Computed values

r²SCAN predicts that Pb₇Tl₂ [P3̄1m, #162] has a CIE L* of 87, a CIE a* of 0.00, a CIELAB yellow-blue coordinate b* of -2 and a chroma in the CIE L*a*b* colour space of 2.
r²SCAN gives Ga₅In₂Ag₄ [Immm, #71] a mean Ag Bader volume of 19.6 Å^3, a mean In Bader volume of 22.3 Å^3 and a mean Ga Bader volume of 17.9 Å^3.
r²SCAN predicts that TiNb5Pt2 [P-4m2] has a ratio of absorption cross-section to particle volume for a small sphere suspended in water at wavelengths of 400 to 700 nm of 10 μm²/μm³ and a ratio of absorption cross-section to particle volume for a small sphere suspended in water at wavelengths of 700 to 1350 nm of 2.9 μm²/μm³.
r²SCAN gives Cd3Sc2Ge3O12 [Ia-3d] an energy spacing of the two uppermost valence bands of 0.00 eV.
r²SCAN + SOC gives C₁₄H₁₈N₄O₄ [P2₁/c, #14] a spin splitting of the valence band of 0.00 meV, a linear spin-splitting coefficient for holes of 0.00 eV Å, a SOC-induced conduction-band spin splitting of 0.00 meV and a conduction-band spin-splitting constant α of 0.00 eV Å.
HSE06 gives C₅H₆O₂ [P2₁2₁2₁, #19] a computed Eg of 3.8 eV.
r²SCAN predicts that Cu2CdGeTeS3 [Cm] has a bulk-to-shear modulus ratio of 2.54, a longitudinal sound velocity of 4.52 km/s, a transverse sound velocity of 2.30 km/s, a mean sound velocity vm of 2.57 km/s, a Debye temperature TD of 274 K and a minimum lattice thermal conductivity κ_min of 0.65 W/m·K.
r²SCAN gives ZrIr [Cmcm] a mean Zr Bader volume of 12.9 Å^3 and a mean Ir Bader volume of 23.4 Å^3.